Simulation summary

At the r²SCAN+rVV10 with HSE06 band edges level, a BPO4(100)/Ca4P2O(001) junction shows a VBO (BPO4 relative to Ca4P2O) of -8.07 eV and a CBO (BPO4 relative to Ca4P2O) of -0.47 eV.